Calculated properties

When beta-Ga₂O₃ (100) (d_slab = 17.9 Å) is calculated with DFT (PBEsol), the average nearest-neighbour interatomic distance is 1.867 Å, the extent of the slab's atomic coordinates along the surface normal is 16.03 Å and the minimum interatomic distance is 1.829 Å.

When Ni₃Sn₃Bi (010) (space group Cm, No. 8) (d_slab = 10.2 Å) is calculated with DFT (r2SCAN), the average nearest-neighbour interatomic distance is 2.573 Å, the extent of the slab's atomic coordinates along the surface normal is 8.580 Å and the minimum interatomic distance is 2.494 Å.

When an isolated sheet of Ta₂MoReS₈ (space group Cm, No. 8) (thickness 1 layer) is calculated with PBE+D3(BJ), the average nearest-neighbour interatomic distance is 2.416 Å, the vertical height h between the lowest and highest atoms is 3.168 Å, the lattice parameter along the a axis is 3.228 Å and the lattice parameter b is 11.13 Å.

We ran DFT (PBEsol) on the (001) surface of MnFeGaAs (space group P21) (4.7 Å film) and found that its average nearest-neighbour interatomic distance is 2.438 Å, its extent of the slab's atomic coordinates along the surface normal is 3.454 Å and its minimum interatomic distance is 2.379 Å.

We ran DFT (PBEsol) on the (100) surface of Sc3Al2N5 (space group C2/m) (17.6 Å film) and found that its average nearest-neighbour interatomic distance is 2.049 Å, its extent of the slab's atomic coordinates along the surface normal is 16.45 Å and its minimum interatomic distance is 1.857 Å.

We ran DFT (PBE) on TiGeSi (110) (space group F222, No. 22) (d_slab = 8.5 Å) and found that its average nearest-neighbour interatomic distance is 2.546 Å, its extent of the slab's atomic coordinates along the surface normal is 7.603 Å and its minimum interatomic distance is 2.498 Å.

When the (010) surface of AuCuSn8 (space group C222) (5.8 Å film) is calculated with DFT (PBEsol), the average nearest-neighbour interatomic distance is 2.720 Å, the extent of the slab's atomic coordinates along the surface normal is 2.752 Å and the minimum interatomic distance is 2.706 Å.

We ran DFT (PBE) on SrCeO₃ (112̄0) (space group P3m1, No. 156) (d_slab = 3.9 Å) and found that its average nearest-neighbour interatomic distance is 2.156 Å, its extent of the slab's atomic coordinates along the surface normal is 2.285 Å and its minimum interatomic distance is 2.086 Å.

When pyrite-type CdSe₂ (001) (space group Pa3̄, No. 205) (d_slab = 13.5 Å) is calculated with DFT (PBE), the average nearest-neighbour interatomic distance is 2.527 Å, the extent of the slab's atomic coordinates along the surface normal is 11.82 Å and the minimum interatomic distance is 2.398 Å.

When GaAlN₂ (112̄0) (space group P3m1, No. 156) (d_slab = 7.9 Å) is calculated with DFT (PBEsol), the average nearest-neighbour interatomic distance is 1.862 Å, the extent of the slab's atomic coordinates along the surface normal is 6.407 Å and the minimum interatomic distance is 1.797 Å.

We ran DFT (PBEsol) on bcc Fe (110) (d_slab = 9.9 Å) and found that its average nearest-neighbour interatomic distance is 2.405 Å, its extent of the slab's atomic coordinates along the surface normal is 7.852 Å and its minimum interatomic distance is 2.404 Å.

We ran DFT (PBEsol) on Fe₂SeTe (112̄0) (space group P6̄m2, No. 187) (d_slab = 7.8 Å) and found that its average nearest-neighbour interatomic distance is 2.410 Å, its extent of the slab's atomic coordinates along the surface normal is 8.425 Å and its minimum interatomic distance is 2.341 Å.